| Crystal | Case | Functional | Remark | Result |
|---|---|---|---|---|
| a-GaZnO (Ga:Zn = 5:1) | Ga atom (with a share of the trapped electrons; neighbours O at 1.87, 1.89 and 1.94 Å; nearest metal Ga at 2.40 Å; 1.61 Å from the defect) at an O vacancy (charge 0; the missing O was bonded to 2 Ga and 1 Zn; nearest metals Ga at 1.6 Å, Ga at 1.7 Å, Zn at 2.6 Å, Ga at 3.0 Å and Ga at 3.3 Å) | HSE06 on r2SCAN geometries | such values missed their lab check; a learned potential made the glass | nuclear quadrupole coupling constant C_Q of ⁷¹Ga -20.7 MHz; asymmetry η_Q of the quadrupole coupling tensor 0.73 |
| non-crystalline Ga2O3 | Ga atom (bonded to 5 O at 1.84 to 2.23 Å), pristine, quenched model 8 | r2SCAN | such values missed their lab check; a learned potential made the glass | nuclear quadrupole coupling constant C_Q of ⁷¹Ga 16.1 MHz; asymmetry η_Q of the quadrupole coupling tensor 0.41 |
| a-InGaO (In:Ga = 1:2) | Ga atom (bonded to 4 O; 3.84 Å from the defect) at an O vacancy with one H 3.4 Å away (charge +1; as H on metal; the missing O was bonded to 1 In and 3 Ga; the metals nearest to the vacant site are Ga at 1.8 Å, Ga at 2.0 Å, Ga at 2.2 Å, In at 2.7 Å and Ga at 3.3 Å) | r2SCAN | such values missed their lab check; a learned potential made the glass | nuclear quadrupole coupling constant C_Q of ⁷¹Ga 20.2 MHz; asymmetry η_Q of the quadrupole coupling tensor 0.59 |
| a-GaZnO (Ga:Zn = 2:1) | Ga atom (bonded to 4 O at 1.82 to 1.87 Å), pristine, quenched model 5 | r2SCAN | such values missed their lab check; a learned potential made the glass; the sign means little, as η is near 1 | nuclear quadrupole coupling constant C_Q of ⁷¹Ga -10.6 MHz; asymmetry η_Q of the quadrupole coupling tensor 0.98 |
| a-InGaO (In:Ga = 1:5) | Ga atom (bonded to 4 O; 3.05 Å from the defect) at interstitial H (charge -1; as a hydroxyl; nearest metals Ga at 2.4 Å, Ga at 2.5 Å, In at 2.6 Å, Ga at 3.0 Å and Ga at 3.1 Å) | HSE06 on r2SCAN geometries | such values missed their lab check; a learned potential made the glass; metals trap two of the electrons, and in HSE06 such forms are almost never as stable as charge +1 | nuclear quadrupole coupling constant C_Q of ⁷¹Ga -18.2 MHz |